First-principles data

Crystal; Space group; Case; Theory; Remark; Surface energy γ [J/m2]
WV₃; No. 166; (404̄1) slab; DFT-PBEsol; -; 3.2
ordered Hg₀.₂₅Cd₀.₇₅Sb₀.₇₅As₀.₅P₀.₇₅; No. 1; (11̄0) slab; DFT-r2SCAN; -; 0.5
Sc₃PbTe₆; No. 12; (001) slab; DFT-PBEsol; -; 0.2
Ti₃PbO₇; No. 11; (110) slab; DFT-r2SCAN; -; 0.7
TaKSe₃; No. 194; (112̄1) slab; r2SCAN+rVV10; perhaps lowered by a distortion; 0.2
In₃SbO₆; No. 148; (101̄1) slab; DFT-r2SCAN; may be polar; 0.4
ordered Cs₂TeSe₁.₅S₀.₅; No. 6; (110) slab; r2SCAN+rVV10; -; 0.3
YTaRhIrSb2; I212121; (102) surface; DFT-r2SCAN; -; 1.6